crystal; case; theory; remark; result
the reaction Al(CH3)3Cl* → Al(CH3)3* + Cl* on Al-terminated NiAl(100); -; harmonic transition-state theory on optB88-vdW//rev-vdW-DF2; the same calculation in rev-vdW-DF2 missed its lab check on barriers; common logarithm of the rate constant of the back reaction in s⁻¹ per site, at 300 °C and unit coverages 9.9
Sr-Zr co-doped wurtzite GaN with 4.17% Sr and 4.17% Zr on the cation sites; stress-free, one Ga44Sr2Zr2N48 SQS, homogeneous ferroelectric reversal along the path through the layered-hexagonal nonpolar reference; DFT-LDA; "the same calculation in r2SCAN+rVV10 missed its lab check; real films switch at far lower fields"; "homogeneous-switching coercive field from the path's steepest slope, forward 36.7 MV/cm; homogeneous-switching coercive field from the path's steepest slope, backward 35.5 MV/cm"